Formula & Symmetry & Functional & Permittivity at 633 nm (ε1) & Permittivity at 633 nm (ε2) \\
\hline
CaMg2PtAl3Ge2 & Amm2 & r2SCAN meta-GGA & 13 & 26 \\